At the DFT (r2SCAN) level, BaSiN2O8 (C2/m, monoclinic) shows a formation energy per atom of -1.12 eV/atom. At the hybrid DFT (HSE06) level, ZnInAsSe (R3m, rhombohedral) shows a formation energy per atom of -0.58 eV/atom. According to MACE-MPA-0 (machine-learned potential), Ni2Cu4Al7Sn (Pm, monoclinic) has a formation energy per atom of -0.23 eV/atom. According to PET-OMat-S (machine-learned potential), Nb4Au3 (P6/mmm) has a formation energy per atom of 0.05 eV/atom. According to r²SCAN+rVV10, Ca2Li2STeF2 (P4mm, tetragonal) has a formation energy per atom of -2.64 eV/atom. At the DFT (PBEsol) level, NiCuAl2 (Imm2, orthorhombic) shows a formation energy per atom of -0.32 eV/atom. According to MS-B86bl, IrRhGe4 (P4/mmm, tetragonal) has a formation energy per atom of -0.34 eV/atom. At the vdW-DF-cx level, Ta8Te3 (R-3m, rhombohedral) (remark: doubtful: it includes the strain energy of another functional's geometry) shows a formation energy per atom of 0.39 eV/atom. According to DFT (PBEsol), Ti3MoN4 (R-3m, rhombohedral) has a formation energy per atom of -1.56 eV/atom. According to DFT (r2SCAN), HfAl3C2N2 (C2/m, monoclinic) has a formation energy per atom of -0.54 eV/atom. At the DFT (PBEsol) level, ordered Sr0.5Ca0.5O (P-3m1, trigonal) (12% unlike-species pairs, P-3m1 ordering) shows a formation energy per atom of -2.80 eV/atom. At the LAK level, Sc2SbPO6 (R3m) (remark: doubtful: it includes the strain energy of another functional's geometry) shows a formation energy per atom of -2.73 eV/atom.